{"compound": "Ir on Mo's site in amorphous MoN", "system": "mean over sites", "method": "r2SCAN", "remark": "not checked against measurements; a learned potential made the glass; some hops end in hardly any well; only 2 sites gave a value; sites were chosen for an easy hop of the host's atom", "activation energy of the vacancy hop relative to that of Mo itself (difference in barriers minus vacancy binding) [eV]": -0.58}